## Sc4In3N7 (C2/m), neutral In vacancy (site 2 of 2), 42-atom cell
r2SCAN results
remark: doubtful: the moment doesn't fit the electron count, so bands are partly filled on this k-mesh
total magnetic moment per cell: 2.374 μ_B
largest single-site spin moment (m_max): 0.281 μ_B